Computed values

r²SCAN+rVV10 run on C₁₁H₁₉Cl₄N₃O₂Sn (space group P1̄, no. 2) finished: EFG V_zz (Sn) = 2.65 ×10²¹ V/m², (V_xx − V_yy)/V_zz at the Sn site = 0.06
r²SCAN+U run on BaU₄O₁₀ (space group I4/mmm, no. 139) finished: total spin moment (SOC included) = 5.51 μB per formula unit
r2SCAN run on Hf2GaN (space group P63/mmc) finished: real part of the dielectric function at 633 nm = 4.5, imaginary part of the dielectric constant at a wavelength of 633 nm = 20
r2SCAN run on Ti₂Nb₈Mo (space group C2/m, no. 12) finished: stiffness coefficient c46 = 16.0 GPa
r²SCAN+U run on Tl₃UI₇ (space group P1, no. 1) finished: site-resolved magnetic moment (U) = 2.09 μ_B
r2SCAN run on BaIn3Sn (space group Cmcm) finished: DOS(E_F) = 0.27 per eV per atom
r²SCAN shifted to the HSE06 gap run on TaVO₅ (space group Pnma, no. 62) finished: static index of refraction (electronic only) = 2.04, high-frequency relative permittivity = 4.15, 589 nm refractive index = 2.12, zero-frequency electronic birefringence Δn(0) = 0.019, optical birefringence at 589 nm = 0.018, constringence = 17
r²SCAN+rVV10 run on C₁₄H₁₀MnN₆Ni (space group C2/m, no. 12) finished: magnetic moment per atom = 0.00 μB per atom
HSE06 run on Pt₃AuO₆ (space group Cmmm, no. 65) finished: computed energy band gap = 0.00 eV
r²SCAN+U+rVV10 run on PbMnI₄ (space group C2/m, no. 12) finished: electron effective mass along c = 0.37 mₑ, electron effective mass along b = 0.41 mₑ, electron effective mass perpendicular to the bc plane = 12 mₑ
r2SCAN run on Y2W2O9 (space group Pbcn) finished: n-type DOS effective mass = 4.8 mₑ, effective conduction band density of states (300 K) = 2.6e+20 per cm³, spacing of the two lowest CBs = 0.00 eV, m_h = 2.3 mₑ, hole DOS mass m_dh = 6.0 mₑ, effective density of states for holes at T = 300 K = 3.6e+20 per cm³
r²SCAN+rVV10 run on PuBr3-type NdBr₃ finished: elastic shear modulus = 15.2 GPa, E = 38.2 GPa, Poisson's ratio = 0.26, ρ_calc = 5.35 g/cm³, B = 21.9 GPa, Ranganathan–Ostoja-Starzewski anisotropy index = 1.8; vs expt.: density 5.35 g/cm³ (PuBr3 type)
r2SCAN run on Hf₄GaC₂S (space group P6̄m2, no. 187) finished: average imaginary part of the interband relative permittivity (800–2500 nm) = 30
r2SCAN run on Pd₂Pt₃Ag (space group P4/mmm, no. 123) finished: mean Pd Bader volume = 13.9 Å^3, mean Pt Bader volume = 16.8 Å^3, mean Ag Bader volume = 14.6 Å^3
r2SCAN run on Mg₈NiCu₂ (space group C2/m, no. 12) finished: real part of the dielectric function at 633 nm = -23, imaginary part of the dielectric constant at a wavelength of 633 nm = 21
r²SCAN+rVV10 run on K3PaPu2S6 (space group C2/m) finished: magnitude of the spin contribution to the protactinium magnetic moment in the presence of SOC = 0.93 μ_B, magnitude of the spin contribution to the plutonium magnetic moment in the presence of SOC = 4.77 μ_B, total spin moment (SOC included) = 11.61 μB per formula unit